{"compound": "gas-phase reaction AlMeCl2(PMe3) → AlMeCl2 + PMe3", "method": "a collision-limit estimate on r²SCAN-D4//PBE0-D3(BJ)", "remark": "not checked against measurements", "log₁₀ of the upper-bound high-pressure-limit rate coefficient in s⁻¹ at 200 °C": 3.7, "log₁₀ of the upper-bound high-pressure-limit rate coefficient in s⁻¹ at 300 °C": 6.3, "log₁₀ of the upper-bound high-pressure-limit rate coefficient in s⁻¹ at 400 °C": 8.0}